zinc-blende SiGe [F-43m], vacancy of Si, an ordered alloy, charge -1, spin 3/2, about Td symmetry, nucleus: Si with 4 Ge at 2.40 to 2.42 Å, 2.42 Å from the atom with the most spin, mean of 12 alike by HSE06 (remark: the isotropic part lacks core polarization) → principal ²⁹Si hyperfine value (smallest in size) -5.29 MHz, principal ²⁹Si hyperfine value (middle in size) -5.97 MHz, principal ²⁹Si hyperfine value (largest in size) -11.4 MHz
4H-SiC [P6$_3$mc, hexagonal], Mn on the Si site, 4H polytype, charge 0, spin 3/2, on the hexagonal site of Si, about C3v symmetry, nucleus: Si with 4 C at 1.88 to 1.89 Å, 3.09 Å from the atom with the most spin, mean of 6 alike by HSE06 (remark: may be spin-contaminated; the isotropic part lacks core polarization) → principal ²⁹Si hyperfine value (smallest in size) -9.70 MHz, principal ²⁹Si hyperfine value (middle in size) -10.0 MHz, principal ²⁹Si hyperfine value (largest in size) -12.1 MHz
diamond cubic Si [Fd$\bar{3}$m, cubic], substitutional Sb atom paired with a native Si interstitial, charge 0, spin 1/2, about Cs symmetry, nucleus: Si with 4 Si at 2.35 to 2.41 Å, 3.21 Å from the atom with the most spin, mean of 2 alike by HSE06 (remark: the isotropic part lacks core polarization) → principal ²⁹Si hyperfine value (smallest in size) -71.1 MHz, principal ²⁹Si hyperfine value (middle in size) -71.8 MHz, principal ²⁹Si hyperfine value (largest in size) -76.9 MHz
beta-Si3N4 [P63/m], vacancy of Si next to interstitial O, charge -3, spin 1/2, about Cs symmetry, nucleus: Si with 4 N at 1.62 to 1.79 Å, 4.82 Å from the atom with the most spin by HSE06 (remark: the isotropic part lacks core polarization) → principal ²⁹Si hyperfine value (smallest in size) -1.94 MHz, principal ²⁹Si hyperfine value (middle in size) -2.23 MHz, principal ²⁹Si hyperfine value (largest in size) -2.93 MHz
alpha-quartz SiO2 [P3221], F on O's site next to interstitial H, charge -1, spin 1/2, about C1 symmetry, nucleus: Si with 1 H at 1.63 Å, 3 O at 1.67 to 1.71 Å, 1 F at 1.68 Å and 1 Si at 2.58 Å, 2.58 Å from the atom with the most spin by HSE06 (remark: this charge is never the stable one; the isotropic part lacks core polarization) → principal ²⁹Si hyperfine value (smallest in size) 5.56 MHz, principal ²⁹Si hyperfine value (middle in size) 32.6 MHz, principal ²⁹Si hyperfine value (largest in size) 33.2 MHz
orthorhombic Si$_2$N$_2$O [Cmc2$_1$, orthorhombic], Si vacancy, charge -3, spin 1/2, about C1 symmetry, nucleus: Si with 3 N at 1.63 to 1.77 Å and 1 O at 1.65 Å, 3.01 Å from the atom with the most spin by HSE06 (remark: the isotropic part lacks core polarization) → principal ²⁹Si hyperfine value (smallest in size) 9.05 MHz, principal ²⁹Si hyperfine value (middle in size) 9.43 MHz, principal ²⁹Si hyperfine value (largest in size) 10.7 MHz